crystal, space group, theory, remark, highest optical phonon frequency at Γ [cm-1]
LaPtGa3, I4mm, MACE-MPA-0 (machine-learned potential), without LO-TO splitting, 208
TaW4Mo4, I4/mmm, EAM (force field), without LO-TO splitting, 246
Ga2TeS, C2/m, rVV10, without LO-TO splitting, 308
MnRh5Cu2, I4/mmm, DFT-PBEsol, without LO-TO splitting, 265